Calculated properties

tetragonal W2N (I4_1/amd, No. 141) was studied in r2SCAN + SOC (remark: not checked against measurements; the lattice has imaginary phonons at 295 K in one or more functionals), where its Fermi surface area summed over both spins equals 33.3 Å⁻², its mean Fermi velocity equals 5.05 ×10⁵ m/s and its density of states at the Fermi level equals 0.530 states/(eV atom).

Within HSE06 on r2SCAN geometries, a Ga atom (bonded to 4 O; 3.91 Å from the defect) at interstitial H (charge +1; as a hydroxyl; nearest metals Ga at 2.4 Å, Ga at 2.5 Å, Ga at 2.6 Å, Ga at 2.7 Å and Ga at 3.2 Å) in Ga2O3 in the amorphous state (remark: such values missed their lab check; a learned potential made the glass) is found to have a quadrupole coupling C_Q of ⁷¹Ga of 33.2 MHz.